Calculated properties

When a neutral missing magnesium atom (v<sub>Mg</sub>) in Mg1 S3 Sr2 [P-3m1] (24-atom cell) is calculated with WC (remark: doubtful: the moment doesn't fit the electron count, so bands are partly filled on this k-mesh), the net spin moment of the cell is 1.014 μB and the largest spin moment on one atom is 0.081 μB.
We ran N12 on Bi substituting for Se in Rb2CdSe2O6 [R-3m] (1 in 6) and found that its net spin moment of the cell is 1.003 μB and its largest spin moment on one atom is 0.230 μB.
We ran SCAN+rVV10 on a neutral manganese-on-chromium antisite defect (Mn<sub>Cr</sub>) in a sheet of Cr2 Mn1 O8 (33-atom cell) and found that its net spin moment of the cell is 10 μB and its largest spin moment on one atom is 2.703 μB.
When a substitutional carbon impurity at the nitrogen site (C<sub>N</sub>) in As3 H4 Mn1 N1 S6 [R3] (1 in 4) is calculated with GGA-PBEsol, the net spin moment of the cell is 19 μB and the largest spin moment on one atom is 4.144 μB.
When a substitutional cobalt impurity at the bismuth site (Co<sub>Bi</sub>) in bismuth oxyselenide [I4/mmm] (1 in 10) is calculated with mBEEF, the net spin moment of the cell is 2 μB and the largest spin moment on one atom is 1.690 μB.
When a substitutional nitrogen impurity at the oxygen site (N<sub>O</sub>) (4-fold site) in O4 Pu1 Sr1 [R-3m] (1 in 16) is calculated with r²SCAN, the net spin moment of the cell is 7 μB.
When a substitutional mercury impurity at the thallium site (Hg<sub>Tl</sub>) in a sheet of Ca1 I3 Tl1 (1 in 6) is calculated with GGA-PBEsol, the net spin moment of the cell is 1 μB and the largest spin moment on one atom is 0.341 μB.
When a substitutional bismuth impurity at the sulfur site (Bi<sub>S</sub>) in Pt3 Rb2 S4 [Fmmm] (1 in 16) is calculated with AM05, the net spin moment of the cell is 0.916 μB and the largest spin moment on one atom is 0.141 μB.
We ran BEEF-vdW on neutral interstitial aluminum (Al<sub>i</sub>) in Al4 Ba1 O8 Sr1 [P-31m] (42-atom cell) and found that its net spin moment of the cell is 1 μB and its largest spin moment on one atom is 0.124 μB.
When Nb substituting for Si in SrSiO3 [Pm-3m] (1 in 8) is calculated with SCAN, the net spin moment of the cell is 1 μB and the largest spin moment on one atom is 0.761 μB.
When a substitutional antimony impurity at the sulfur site (Sb<sub>S</sub>) (site 2 of 4) in wurtz-kesterite Ag<sub>2</sub>ZnSiS<sub>4</sub> (1 in 16) is calculated with GGA-PBEsol, the net spin moment of the cell is 1 μB and the largest spin moment on one atom is 0.206 μB.
When Sn substituting for Sb (next to 3 K and 8 Rb) in Rb4KNaSb2 [P-6m2] (1 in 8) is calculated with GGA-PBEsol (remark: doubtful: the moment doesn't fit the electron count, so bands are partly filled on this k-mesh), the net spin moment of the cell is 1.25 μB and the largest spin moment on one atom is 0.317 μB.
When a substitutional palladium impurity at the lithium site (Pd<sub>Li</sub>) (site 3 of 4) in Cl5 Cu1 Li4 [R3m] (1 in 16) is calculated with BEEF-vdW, the net spin moment of the cell is 1 μB and the largest spin moment on one atom is 0.533 μB.
We ran GGA-PBEsol on a substitutional zinc impurity at the gallium site (Zn<sub>Ga</sub>) in Ga1 La2 N3 [C2/c] (1 in 4) (remark: doubtful) and found that its net spin moment of the cell is 0.421 μB and its largest spin moment on one atom is 0.054 μB.
We ran TM on a substitutional bismuth impurity at the lead site (Bi<sub>Pb</sub>) in F6 Mg1 Pb1 [R-3] (1 in 4) and found that its net spin moment of the cell is 1 μB and its largest spin moment on one atom is 0.250 μB.
When a neutral missing tantalum atom (v<sub>Ta</sub>) (site 1 of 3) in Nb1 O10 Ta3 [P1] (28-atom cell) is calculated with GGA-PBEsol, the net spin moment of the cell is 1 μB and the largest spin moment on one atom is 0.286 μB.
We ran rev-vdW-DF2 on a neutral Sb vacancy (site 3 of 5) in BiSb5Te9 [P3m1] (45-atom cell) (remark: doubtful) and found that its net spin moment of the cell is 0.009 μB and its largest spin moment on one atom is 0.001 μB.
When a substitutional manganese impurity at the lutetium site (Mn<sub>Lu</sub>) in fergusonite lutetium niobate [C2/c] (1 in 4) is calculated with r2SCAN+rVV10, the net spin moment of the cell is 4 μB and the largest spin moment on one atom is 3.476 μB.
We ran LDA on a substitutional molybdenum impurity at the silicon site (Mo<sub>Si</sub>) in stannite Cu<sub>2</sub>ZnSiTe<sub>4</sub> (1 in 5) and found that its net spin moment of the cell is 2 μB and its largest spin moment on one atom is 1.341 μB.
When a neutral missing tellurium atom (v<sub>Te</sub>) (8-fold site) in plutonium ditelluride [P4/nmm] (24-atom cell) is calculated with GGA-PBEsol (remark: doubtful), the net spin moment of the cell is 40.26 μB.
When Ni substituting for Co in CoPt9Pd2 [P4/mmm] (1 in 4) is calculated with GGA-PBEsol (remark: not the ground state; doubtful), the net spin moment of the cell is 13.27 μB.
We ran GGA-PBEsol on a substitutional platinum impurity at the silver site (Pt<sub>Ag</sub>) in rock-salt silver(I) chloride [Fm-3m] (1 in 16) and found that its net spin moment of the cell is 0.926 μB and its largest spin moment on one atom is 0.515 μB.
When a neutral aluminum-on-arsenic antisite defect (Al<sub>As</sub>) (site 3 of 6) in Al3 As6 In4 P1 [R3m] (42-atom cell) is calculated with r²SCAN (remark: doubtful: the moment doesn't fit the electron count, so bands are partly filled on this k-mesh), the net spin moment of the cell is 0.667 μB and the largest spin moment on one atom is 0.095 μB.
We ran r²SCAN on a substitutional lead impurity at the scandium site (Pb<sub>Sc</sub>) in zircon-type scandium vanadate (1 in 6) and found that its net spin moment of the cell is 1 μB and its largest spin moment on one atom is 0.218 μB.
When a substitutional copper impurity at the lead site (Cu<sub>Pb</sub>) (site 2 of 2) in lead(II,IV) oxide [Pbam] (1 in 12) is calculated with LDA (remark: doubtful: the run may have ended in a false, metastable or unconverged electronic or spin state), the net spin moment of the cell is 0.000 μB and the largest spin moment on one atom is 0.000 μB.
When a neutral missing neodymium atom (v<sub>Nd</sub>) in B2 C1 Nd1 Ni2 [I4/mmm] (30-atom cell) is calculated with BEEF-vdW, the net spin moment of the cell is 13.29 μB and the largest spin moment on one atom is 2.975 μB.
We ran optPBE-vdW on Nb substituting for Si in CdI2-type SiS2 [P-3m1] (1 in 9) and found that its net spin moment of the cell is 0.994 μB and its largest spin moment on one atom is 0.477 μB.
We ran LDA on a substitutional bismuth impurity at the sulfur site (Bi<sub>S</sub>) (next to 4 Cd) in Cd5 Hg1 S6 [P2] (1 in 12) (remark: doubtful) and found that its net spin moment of the cell is 0.009 μB and its largest spin moment on one atom is 0.002 μB.
When O substituting for Cl in PbFCl-type CaHCl [P4/nmm] (1 in 16) is calculated with r²SCAN, the net spin moment of the cell is 1 μB and the largest spin moment on one atom is 0.845 μB.
When a substitutional scandium impurity at the zirconium site (Sc<sub>Zr</sub>) in Ag1 F11 Fe1 Zr2 [C2/m] (1 in 4) is calculated with WC, the net spin moment of the cell is 9 μB and the largest spin moment on one atom is 3.960 μB.
We ran GGA-PBEsol on a neutral missing chlorine atom (v<sub>Cl</sub>) (1-fold site) in Cl2 Li1 [P-1] (24-atom cell) and found that its net spin moment of the cell is 1 μB and its largest spin moment on one atom is 0.502 μB.
We ran GGA-PBEsol on a substitutional phosphorus impurity at the oxygen site (P<sub>O</sub>) (site 1 of 2) in Lu2 O6 Sc1 Y1 [R3] (1 in 24) and found that its net spin moment of the cell is 1 μB and its largest spin moment on one atom is 0.387 μB.